Calculated properties

compound, space group, theory, result
RbLiPuO3, #11, r2SCAN+U, Li–O nearest-neighbor distance 1.90 Å; Pu–O nearest-neighbor distance 2.13 Å; Rb–O nearest-neighbor distance 2.98 Å
Rb2PaPu2S6, #12, r2SCAN+rVV10, Pa–S nearest-neighbor distance 2.73 Å; Pu–S nearest-neighbor distance 2.80 Å; Rb–S nearest-neighbor distance 3.35 Å
Ca2Pt3As, #166, r2SCAN, Pt–As nearest-neighbor distance 2.64 Å; Ca–Pt nearest-neighbor distance 3.07 Å
Sr3CaAl8, #156, r2SCAN, nearest-neighbour Al–Al distance 2.87 Å; Ca–Al nearest-neighbor distance 3.36 Å; Sr–Al nearest-neighbor distance 3.37 Å
Co3RuIr3, P63/m, r2SCAN, nearest-neighbour Co–Co distance 2.58 Å; Ru–Ir nearest-neighbor distance 2.58 Å
CaBiCuSe3, #11, r2SCAN+rVV10, Cu–Se nearest-neighbor distance 2.47 Å; Bi–Se nearest-neighbor distance 2.90 Å; Ca–Se nearest-neighbor distance 3.02 Å
CsCaDyBr6, #163, r2SCAN+rVV10, Dy–Br nearest-neighbor distance 2.79 Å; Ca–Br nearest-neighbor distance 2.88 Å; Cs–Br nearest-neighbor distance 3.56 Å
Mo3B2, #71, r2SCAN, nearest-neighbour B–B distance 1.75 Å; Mo–B nearest-neighbor distance 2.23 Å
RaNi2F6, #162, r2SCAN+U, Ni–F nearest-neighbor distance 2.01 Å; Ra–F nearest-neighbor distance 2.68 Å
SrCu2(BO3)2 (SCBO), #140, r2SCAN+U, B–O nearest-neighbor distance 1.36 Å; Cu–O nearest-neighbor distance 1.92 Å; Sr–O nearest-neighbor distance 2.63 Å
Ag2CuPdCl6, #1, r2SCAN+rVV10, Cu–Cl nearest-neighbor distance 2.23 Å; Pd–Cl nearest-neighbor distance 2.30 Å; Ag–Cl nearest-neighbor distance 2.55 Å
TbNi3Ga2, #191, r2SCAN, Ni–Ga nearest-neighbor distance 2.42 Å; nearest-neighbour Ni–Ni distance 2.46 Å; Tb–Ni nearest-neighbor distance 2.75 Å; Tb–Ga nearest-neighbor distance 3.03 Å